First-principles data

At the r²SCAN+U level, CrSnRuO6 (P42nm) shows a rms displacement at 298 K (O, c) of 0.062 Å and a rms displacement at 298 K (O, perpendicular to c) of 0.075 Å.

According to r2SCAN meta-GGA, Ba3MgSi2 (Ibam) has a rms displacement at 298 K (Ba, a) of 0.128 Å, a rms displacement at 298 K (Ba, b) of 0.132 Å, a rms displacement at 298 K (Ba, c) of 0.132 Å, a rms displacement at 298 K (Mg, a) of 0.125 Å, a rms displacement at 298 K (Mg, b) of 0.114 Å and a rms displacement at 298 K (Mg, c) of 0.128 Å.

According to r²SCAN+U, MgNiTi2O6 (R3) has a rms displacement at 298 K (O, c) of 0.072 Å and a rms displacement at 298 K (O, perpendicular to c) of 0.068 Å.

At the r²SCAN+U level, Ba3MgMo2O9 (C2) shows a rms displacement at 298 K (Mo, a) of 0.056 Å, a rms displacement at 298 K (Mo, b) of 0.055 Å, a rms displacement at 298 K (Mo, c) of 0.055 Å, a rms displacement at 298 K (O, a) of 0.083 Å, a rms displacement at 298 K (O, b) of 0.083 Å and a rms displacement at 298 K (O, c) of 0.082 Å.

At the r2SCAN meta-GGA level, kyawthuite (BiSbO4) (C2/c) shows a rms displacement at 298 K (Bi, a) of 0.083 Å, a rms displacement at 298 K (Bi, b) of 0.068 Å, a rms displacement at 298 K (Bi, c) of 0.080 Å, a rms displacement at 298 K (Sb, a) of 0.053 Å, a rms displacement at 298 K (Sb, b) of 0.057 Å and a rms displacement at 298 K (Sb, c) of 0.054 Å.

At the r2SCAN meta-GGA level, La3OsO7 (Cmcm) shows a rms displacement at 298 K (O, a) of 0.096 Å, a rms displacement at 298 K (O, b) of 0.109 Å and a rms displacement at 298 K (O, c) of 0.081 Å.

According to r²SCAN+rVV10, Na2AuBi (Cmcm) has a rms displacement at 298 K (Bi, a) of 0.135 Å, a rms displacement at 298 K (Bi, b) of 0.121 Å and a rms displacement at 298 K (Bi, c) of 0.128 Å.

At the r²SCAN+U level, Cu3Ni(OH)6Cl2 (R-3m) shows a rms displacement at 298 K (Cu, c) of 0.102 Å, a rms displacement at 298 K (Cu, perpendicular to c) of 0.090 Å, a rms displacement at 298 K (Ni, c) of 0.079 Å, a rms displacement at 298 K (Ni, perpendicular to c) of 0.089 Å, a rms displacement at 298 K (O, c) of 0.101 Å and a rms displacement at 298 K (O, perpendicular to c) of 0.092 Å.

According to r2SCAN meta-GGA, CdBeSe2 (Pmc2_1) has a rms displacement at 298 K (Cd, a) of 0.123 Å, a rms displacement at 298 K (Cd, b) of 0.117 Å, a rms displacement at 298 K (Cd, c) of 0.117 Å, a rms displacement at 298 K (Be, a) of 0.115 Å, a rms displacement at 298 K (Be, b) of 0.110 Å and a rms displacement at 298 K (Be, c) of 0.106 Å.

At the r²SCAN+U level, Y2Co(SO4)2(TeO3)2 (P-1) shows a rms displacement at 298 K (Te, a) of 0.080 Å, a rms displacement at 298 K (Te, b) of 0.086 Å, a rms displacement at 298 K (Te, c) of 0.085 Å, a rms displacement at 298 K (S, a) of 0.097 Å, a rms displacement at 298 K (S, b) of 0.080 Å and a rms displacement at 298 K (S, c) of 0.081 Å.

At the r²SCAN+U level, CoFeF4 (P2_1/c) shows a rms displacement at 298 K (Co, a) of 0.081 Å, a rms displacement at 298 K (Co, b) of 0.086 Å, a rms displacement at 298 K (Co, c) of 0.081 Å, a rms displacement at 298 K (Fe, a) of 0.084 Å, a rms displacement at 298 K (Fe, b) of 0.087 Å and a rms displacement at 298 K (Fe, c) of 0.084 Å.

According to r²SCAN+rVV10, europous iodide (Pbca) has a rms displacement at 298 K (Eu, a) of 0.140 Å, a rms displacement at 298 K (Eu, b) of 0.142 Å, a rms displacement at 298 K (Eu, c) of 0.126 Å, a rms displacement at 298 K (I, a) of 0.150 Å, a rms displacement at 298 K (I, b) of 0.150 Å and a rms displacement at 298 K (I, c) of 0.138 Å.

At the r2SCAN meta-GGA level, Gd2HfO5 (C2/c) shows a rms displacement at 298 K (O, a) of 0.096 Å, a rms displacement at 298 K (O, b) of 0.091 Å and a rms displacement at 298 K (O, c) of 0.102 Å.

At the r2SCAN meta-GGA level, CaSO3 (P21/c) shows a rms displacement at 298 K (Ca, a) of 0.101 Å, a rms displacement at 298 K (Ca, b) of 0.082 Å, a rms displacement at 298 K (Ca, c) of 0.093 Å, a rms displacement at 298 K (S, a) of 0.082 Å, a rms displacement at 298 K (S, b) of 0.075 Å and a rms displacement at 298 K (S, c) of 0.081 Å.

According to r²SCAN+U, dititanium trisulfate (P-1) has a rms displacement at 298 K (Ti, a) of 0.082 Å, a rms displacement at 298 K (Ti, b) of 0.081 Å, a rms displacement at 298 K (Ti, c) of 0.081 Å, a rms displacement at 298 K (S, a) of 0.083 Å, a rms displacement at 298 K (S, b) of 0.082 Å and a rms displacement at 298 K (S, c) of 0.086 Å.

According to r2SCAN meta-GGA, Sc4InN3 (P6_3/mmc) has a rms displacement at 298 K (Sc, c) of 0.059 Å, a rms displacement at 298 K (Sc, perpendicular to c) of 0.059 Å, a rms displacement at 298 K (In, c) of 0.069 Å, a rms displacement at 298 K (In, perpendicular to c) of 0.093 Å, a rms displacement at 298 K (N, c) of 0.067 Å and a rms displacement at 298 K (N, perpendicular to c) of 0.063 Å.

At the r²SCAN+rVV10 level, Sr4AsPBr2 (P2/m) shows a rms displacement at 298 K (P, a) of 0.095 Å, a rms displacement at 298 K (P, b) of 0.095 Å, a rms displacement at 298 K (P, c) of 0.113 Å, a rms displacement at 298 K (Br, a) of 0.141 Å, a rms displacement at 298 K (Br, b) of 0.139 Å and a rms displacement at 298 K (Br, c) of 0.122 Å.

According to r2SCAN meta-GGA, M'-erbium orthotantalate has a rms displacement at 298 K (O, a) of 0.074 Å, a rms displacement at 298 K (O, b) of 0.076 Å and a rms displacement at 298 K (O, c) of 0.076 Å.

According to r²SCAN+U, triclinic cobalt(II) metavanadate has a rms displacement at 298 K (O, a) of 0.089 Å, a rms displacement at 298 K (O, b) of 0.087 Å and a rms displacement at 298 K (O, c) of 0.086 Å.

According to r2SCAN meta-GGA, Cu2ZrTeSeS (C2/m) has a rms displacement at 298 K (S, a) of 0.101 Å, a rms displacement at 298 K (S, b) of 0.103 Å and a rms displacement at 298 K (S, c) of 0.102 Å.

At the r2SCAN meta-GGA level, Mn4RhS8 (C2/m) shows a rms displacement at 298 K (S, a) of 0.088 Å, a rms displacement at 298 K (S, b) of 0.082 Å and a rms displacement at 298 K (S, c) of 0.086 Å.

According to r2SCAN meta-GGA, Sr3Ce2PaN6 (C2/m) has a rms displacement at 298 K (Pa, a) of 0.054 Å, a rms displacement at 298 K (Pa, b) of 0.054 Å, a rms displacement at 298 K (Pa, c) of 0.060 Å, a rms displacement at 298 K (N, a) of 0.092 Å, a rms displacement at 298 K (N, b) of 0.092 Å and a rms displacement at 298 K (N, c) of 0.085 Å.

According to r2SCAN meta-GGA, KAl(CO3)2 (R-3) has a rms displacement at 298 K (O, c) of 0.116 Å and a rms displacement at 298 K (O, perpendicular to c) of 0.080 Å.

According to r2SCAN meta-GGA, Li3Sc3ZrSe8 (R-3m) has a rms displacement at 298 K (Se, c) of 0.097 Å and a rms displacement at 298 K (Se, perpendicular to c) of 0.091 Å.